Task: estimate the GGA-PBEsol result for LuSiNO2 in Imma, orthorhombic (on the lattice of LuTiNO2).
Answer: orientationally averaged effective hole mass (harmonic average) 0.593 m₀ and median energy of optical transitions 7.247 eV